First-principles data

Crystal; Case; Functional; Remark; VBM depth below vacuum [eV]
BiNaCl4; 2D sheet; r2SCAN meta-GGA; -; 7.76
BiPS3; 2D sheet; DFT (PBEsol); -; 5.58
MoCrO6; 2D sheet, ε_biax = +1% in plane; DFT-LDA; doubtful; 8.86
PtTe2; 2D sheet, uniaxial strain εxx = +1.5%, x ∥ shortest lattice vector; DFT (PBEsol); -; 4.73
SnSe; 2D sheet; HSE06 hybrid DFT; -; 4.68
GeS; 2D sheet, constrained to the SnS lattice; HSE06@PBE; -; 5.58
BiI3; 2D sheet; HSE06 hybrid DFT; -; 7.21
GeSb2S2Te2; sheet; r2SCAN meta-GGA; doubtful; 6.43
Ga2TeSe; sheet; vdW-DF-cx; doubtful; 5.45
WSSe; 2D sheet; r2SCAN meta-GGA; doubtful; 5.98
BiSbN2F2; 2D sheet; r2SCAN+rVV10; -; 6.58
PbBi2Te4; sheet; r2SCAN meta-GGA; -; 5.65
SnO; 2D sheet, constrained to the CdO lattice; HSE06 hybrid DFT; -; 5.79
PbO; 2D sheet, ε_biax = +1% in plane; AM05; -; 4.13
TlBr; sheet; HSE06@PBE; -; 6.06
InBiPI; sheet; DFT (PBE); doubtful; 4.77
ReWNbS6; 2D sheet; DFT (PBEsol); -; 5.79
ZrNBr; 2D sheet; DFT-LDA; -; 6.57
WS2; 2D sheet; r2SCAN meta-GGA; -; 5.92
Sn2SSe; 2D sheet, ΔL/L0 = +3.2% along the in-plane direction orthogonal to a shortest lattice vector, other dimensions clamped; HSE06@PBE; -; 4.78
InSbSeTe2; 2D sheet; HSE06@PBE; doubtful; 5.81
AsSbSe3; 2D sheet; MS2; doubtful; 5.33
SnGeBi4S8; 2D sheet; HSE06 hybrid DFT; -; 6.13
BiSbSeTe2; sheet; HSE06 hybrid DFT; doubtful; 5.52